HSE06 on r2SCAN geometries run on amorphous InGaZnO4 of low density (5.53 g/cm³), O atom (bonded to 2 In and 1 Zn at 1.89 to 2.11 Å), defect-free, quenched sample 8 (remark: such values missed their lab check; a learned potential made the glass) finished: oxygen-17 quadrupolar coupling C_Q = 4.34 MHz
r2SCAN with a full core hole run on Ga₂O₃ in the amorphous phase, O atom (neighbours Ga at 1.82 Å (which has 4 O), Ga at 1.91 Å (5 O), Ga at 1.93 Å (5 O); 2.64 Å from the defect) at an O vacancy (charge +2; the missing O was bonded to 3 Ga; nearest metals Ga at 2.6 Å, Ga at 2.8 Å, Ga at 2.8 Å, Ga at 3.0 Å and Ga at 3.2 Å), 1 eV broadening, energy scale calibrated to ZnO's measured peak (remark: not checked against measurements; a learned potential made the glass) finished: absolute height of the 1st of 3 peaks in the oxygen K-edge absorption spectrum = 1.59 Mb, O K-edge XAS peak cross-section (peak 2 of 3) = 0.60 Mb, maximum cross-section of the 3rd of 3 peaks in the O K-edge absorption spectrum = 0.64 Mb
HSE06 on r2SCAN+rVV10 geometries run on polar orthorhombic (Pca21) ZrO₂ with Mg on 3.12% of the cation sites and compensating vacancies on 1.56% of the O sites, (111) film at -2% biaxial strain, one quasi-random Zr31MgO63 cell (remark: not checked against measurements) finished: calculated bandgap energy (counting any defect levels) = 5.17 eV
hybrid DFT (HSE06) run on V_O defect in amorphous In-Ga-Zn oxide, In/Ga/Zn = 3/2/1, Fermi level at the conduction band minimum, against ½O2 (remark: a learned potential made the glass; not checked against measurements) finished: standard deviation among samples of the formation energy at the energetically most favorable site, charge +2 = 0.24 eV, standard deviation among samples of the formation energy at the energetically most favorable site, charge 0 = 0.37 eV
harmonic transition-state theory on rev-vdW-DF2 run on decomposition of adsorbed COH to adsorbed OH and adsorbed atomic carbon on the Ir(211) surface (remark: this method missed its lab check on barriers) finished: log10 k_fwd (s⁻¹) at 200 °C = -0.6, log10 k_fwd (s⁻¹) at 300 °C = 1.7, log10 k_fwd (s⁻¹) at 400 °C = 3.4, 300 °C reverse rate constant per site at unit coverages, log10(k/s⁻¹) = 1.1
ωB97X-D3(BJ) run on gaseous RuI(CO)4⁻, singlet, anion of: tetracarbonyliodoruthenium finished: Hirshfeld charge on Ru = 0.11 e, Hirshfeld charge on I = -0.44 e, min. signed Hirshfeld charge on one CO ligand = -0.23 e, most positive stockholder (Hirshfeld) charge on a single carbon monoxide ligand = -0.11 e
DFT (r2SCAN) run on Ni₃Si (trinickel silicide) (space group Pm3̄m), interstitial C atom (Cᵢ), under 1 bar each of CH4 and H2, if no compound forms (remark: not checked against measurements) finished: log10 of the equilibrium concentration of dissolved C in atoms per host atom at 100 °C = -29.6, log10 of the equilibrium concentration of dissolved C in atoms per host atom at 400 °C = -14.5, log10 of the equilibrium concentration of dissolved C in atoms per host atom at 800 °C = -7.2
r2SCAN ΔSCF on r2SCAN+rVV10 geometries run on clean cubic TaN(100) in a distorted geometry, C atom (in CHO2; bonded to H and 2 O) of reacted HCOOH (split into CHO2 (on Ta) and H (on N)), coverage 0.65 per nm² (remark: its lab check passed, but had no case like this; the thin slab distorts; the surface is metastable, as it has a lower form; the slab is probably too thin, so it may be 0.4 eV off; other products may be lower) finished: binding energy of the C 1s photoemission line (zero at the Fermi level, calibrated using one measured line) = 287.56 eV